Calculated properties

According to r²SCAN, Ti₂WSn (P4/mmm) has a reflectance at 450 nm of 53 %, a reflectance at 550 nm of 54 %, a reflectance at 633 nm of 57 % and a reflectance at 650 nm of 57 %.
According to r²SCAN, LaAg3Ga (Cmcm) has a reflectance at 450 nm of 45 %, a reflectance at 550 nm of 63 %, a reflectance at 633 nm of 63 % and a reflectance at 650 nm of 64 %.
According to r²SCAN, Ag₃Bi₄O₁₂ (Im3̄) has a reflectance at 450 nm of 32 %, a reflectance at 550 nm of 25 %, a reflectance at 633 nm of 27 % and a reflectance at 650 nm of 28 %.
According to r²SCAN, Ba₂RhAuGe (P4/nmm) has a reflectance at 450 nm of 39 %, a reflectance at 550 nm of 41 %, a reflectance at 633 nm of 48 % and a reflectance at 650 nm of 50 %.
According to r²SCAN, CeAsSe (Pnma) has a reflectance at 450 nm of 40 %, a reflectance at 550 nm of 43 %, a reflectance at 633 nm of 39 % and a reflectance at 650 nm of 38 %.
At the r²SCAN level, Sc₂Ru₂Si₂C (C2/m) shows a reflectance at 450 nm of 45 %, a reflectance at 550 nm of 49 %, a reflectance at 633 nm of 48 % and a reflectance at 650 nm of 48 %.
According to r²SCAN, LaIrIn₄ (Pmma) has a reflectance at 450 nm of 52 %, a reflectance at 550 nm of 61 %, a reflectance at 633 nm of 59 % and a reflectance at 650 nm of 59 %.
According to r²SCAN, YHf₂ZrN₄ (Imma) has a reflectance at 450 nm of 53 %, a reflectance at 550 nm of 87 %, a reflectance at 633 nm of 91 % and a reflectance at 650 nm of 91 %.
At the r²SCAN level, FeCoGaGe (F4̄3m) shows a reflectance at 450 nm of 43 %, a reflectance at 550 nm of 51 %, a reflectance at 633 nm of 57 % and a reflectance at 650 nm of 57 %.
At the r²SCAN level, La₂Zn₂In₃ (Cmcm) shows a reflectance at 450 nm of 58 %, a reflectance at 550 nm of 59 %, a reflectance at 633 nm of 60 % and a reflectance at 650 nm of 59 %.
At the r²SCAN level, LaIrAs (I41md) shows a reflectance at 450 nm of 43 %, a reflectance at 550 nm of 48 %, a reflectance at 633 nm of 49 % and a reflectance at 650 nm of 49 %.
At the r²SCAN level, TaRhPt₂ (Amm2) shows a reflectance at 450 nm of 57 %, a reflectance at 550 nm of 57 %, a reflectance at 633 nm of 57 % and a reflectance at 650 nm of 56 %.